{"compound": "tetragonal magnesium tin nitride (MgSnN2)", "space_group": "No. 115", "method": "r2SCAN+rVV10", "formation energy from the elements [eV/atom]": -0.54}
{"compound": "ThCr2Si2-type SrCo2Si2", "space_group": "I4/mmm", "method": "r2SCAN", "V/N [A^3/atom]": 16.5}